Task: estimate the r²SCAN+rVV10 result for a freestanding (101)-oriented tetragonal Hf0.5Zr0.5O2 (P42/nmc) thin film with a thickness of 6 cation layers (indices on the 3.6×3.6×5.2 Å cell, Hf/Zr in alternate planes, no passivation, 2 Sm_Hf and 1 V_O per 45 Å² supercell, dopants in the top cation layer) (remark: not checked against measurements; the doped film is only metastable).
Answer: energy of solution of Sm from cubic bixbyite Sm2O3, releasing monoclinic HfO2 -1.052 eV per Sm and doping-induced change in the vacuum level difference (dopant-side surface minus opposite surface) -0.20 eV

Q: What does LDA on r²SCAN+rVV10 geometries give for a vacuum-separated HfO2 (001) slab containing 6 cation layers and constructed from the monoclinic structure (space group P21/c) (2×1 lateral cell (53 Å²), no adsorbates, 2 substitutional Sm at Hf sites and 1 V_O, dopants in the subsurface cation layer) (remark: not checked against measurements; includes a move of the O vacancy to the surface)?
A: The energy of solution of Sm from cubic bixbyite Sm2O3, releasing monoclinic HfO2 is 0.286 eV per Sm and the doping-induced change in the vacuum level difference (dopant-side surface minus opposite surface) is -1.04 eV.